Crystal & Symmetry & Case & lab value & Functional & Remark & Result \\
\hline
Zr2N & P42/mnm & - & - & LDA & - & DOS near E$_F$ (about ±0.2 eV) 0.528 states/eV per atom \\
rock-salt CdS(0 0 1) surface & - & slab thickness = 10.8 Å & CdS (P63mc): ionisation energy = 7.21 eV & PBEsol & - & VBM depth below vacuum 5.2 eV \\
TaNbW$_2$ & P2/m, monoclinic & - & - & MACE-MPA-0 (machine-learned potential) & - & G$_H$ 92.81 GPa; aggregate Young's modulus Y (VRH) 251.5 GPa; Poisson's ratio from the Hill-averaged bulk and shear moduli 0.355 \\
Cd$_2$InGa$_3$O$_8$ & R$\bar{3}$m, rhombohedral & - & - & PBEsol & - & G$_H$ 53.99 GPa; aggregate Young's modulus Y (VRH) 145.6 GPa; C$_{11}$ 235.8 GPa; C$_{12}$ 114.0 GPa; C$_{13}$ 113.0 GPa; C$_{33}$ 301.8 GPa \\
ScY2AlO6 & P-6m2 & (11-20) surface, 7.1 Å film & - & r²SCAN+D3(BJ) & - & VBM depth below vacuum 5.3 eV \\
ZnGeCSe & I2$_1$2$_1$2$_1$, orthorhombic & Ga replacing Ge ($\mathrm{Ga_{Ge}}$), 12.5% Ga-doped, at a (100) biaxial strain of +3% (ordered structure's axes) & - & PBEsol & doubtful & average distance from the impurity site to the 2 nearest atoms 1.992 Å \\
Na4Au2CSe & Amm2 & Te substituting for Se, 1 in 4 & - & LDA & doubtful & DOS near E$_F$ (about ±0.4 eV) 0.061 states/eV per atom \\
c-BN & - & zinc substituting for boron, 12.5% Zn & - & mBJ & - & largest local magnetic moment (spin contribution) 0.196 μB \\
PtPdZn$_2$(1 1 0) surface & Cmcm, orthorhombic & slab thickness = 10.4 Å & - & PBEsol & - & calculated VBM–CBM gap 0.0 eV \\
Na$_3$AlP$_2$ & C2/c, monoclinic & neutral Na self-interstitial ($\mathrm{Na_{i}}$), 24 atoms/cell & - & PBEsol & - & max. displacement of host atoms 0.698 Å \\
RuPtCoAl$_3$ & P4mm, tetragonal & Au replacing Ru ($\mathrm{Au_{Ru}}$), 1/4 substitution & - & PBEsol & - & lattice constant a 3.009 Å; c-axis lattice parameter 8.688 Å; average distance from the impurity site to the 14 nearest atoms 2.787 Å; change in cell volume per atom 1.541 % \\
lime (CaO) & - & (0 0 1) face, slab thickness = 14.3 Å & - & HSE06@PBE & - & VBM depth below vacuum 5.3 eV \\
TiPN$_3$ & Amm2, orthorhombic & - & - & PET-OMat-S (machine-learned potential) & - & G$_H$ 73.59 GPa; aggregate Young's modulus Y (VRH) 193.8 GPa; Poisson's ratio from the Hill-averaged bulk and shear moduli 0.317; longitudinal acoustic velocity (polycrystalline average) 9.433 km s⁻¹; isotropic aggregate V$_S$ 4.882 km s⁻¹; θ$_D$ from the mean sound velocity 692.0 K \\
Pd$_5$InP & P4/mmm, tetragonal & Se replacing P ($\mathrm{Se_{P}}$), 1/4 substitution & - & r2SCAN & - & energy of substitution 1.5 eV \\
CuAl$_3$(1 1 1) surface & Pm$\bar{3}$m, cubic & slab thickness = 11.2 Å & - & PET-OMAD-S (machine-learned potential) & - & surface energy 0.9 J m⁻² \\
HfZr3O8 & Amm2 & neutral O vacancy (site 4 of 6), 24-atom cell, from the pure elements & - & SevenNet-l3i5 (machine-learned potential) & - & formation enthalpy 5.9 eV \\